Calculated properties

Ca₃RhBi₂ (#62) was studied in r2SCAN+rVV10, where its Vzz(Rh) equals 9.20 ×10²¹ V/m² and its Rh quadrupolar asymmetry parameter ηQ equals 0.57.